Simulation summary

With PET-OMAD-S (machine-learned potential), we obtain for Cs6RbKAg4P4 (Cm) a bulk modulus of 18 GPa.

Calculations on SnSTe (I2₁2₁2₁) with MACE-MPA-0 (machine-learned potential) yield a volume of 34.9 Å³ per atom.

Calculations on K₄Na₂PBi (P6̄m2) with sX-LDA yield a calculated band gap of 0.15 eV.

With r²SCAN, we obtain for Ca₃La₃As₂PS₃ (Cm) (on the lattice of Ca3Y3As2PS3) a calculated smallest direct gap of 1.017 eV.

With PBEsol, we obtain for KNaLiAu3P2 (R3m) (remark: doubtful: the gap is so narrow that the bands may be crossed or inverted) a calculated band gap of 0.04 eV.

Calculations on Sr₂CdH₆ (P3̄m1) with PBEsol yield a mean electron effective mass of 0.34 electron masses.

With PET-MAD-S 1.6 (machine-learned potential), we obtain for Ag3Al5 (Cm) (+1% biaxial strain in the (001) plane) a volume of 16.5 Å³ per atom.

Calculations on Rh2Al3 (P-3m1) with AM05 (remark: doubtful: it includes the strain energy of another functional's geometry) yield a formation energy of -0.78 eV per atom.